DFT results

Sn4RuMn (space group I422, no. 97) by PBEsol → total magnetic moment per atom 0.5 Bohr magnetons per atom
Au2Pt4MnMgN2 (space group I4/mmm, no. 139) by LDA (remark: not the ground state) → total magnetic moment per atom 0.4 Bohr magnetons per atom
Co5Rh (space group P4/mmm, no. 123), in the RhCu5 lattice by TM → total magnetic moment per atom 1.6 Bohr magnetons per atom
Nb2Fe3Co (space group R-3m) by r²SCAN → total magnetic moment per atom 1.6 Bohr magnetons per atom
Fe3Co2 (space group C2/m, no. 12), (001) in-plane biaxial strain of +1.2% by r²SCAN → total magnetic moment per atom 2.4 Bohr magnetons per atom
AgCo2Sc (space group P4/mmm, no. 123) by SCAN+rVV10 (remark: doubtful: it relaxed to a cell whose proportions differ from the given one's by over 8%) → total magnetic moment per atom 0.6 Bohr magnetons per atom
VRuNiAu (space group Pmmm), on the lattice of VRuPtAu by LDA → total magnetic moment per atom 0.1 Bohr magnetons per atom
VMo3S2Se6 (space group P3m1) by r2SCAN+D3(BJ) → total magnetic moment per atom 0.1 Bohr magnetons per atom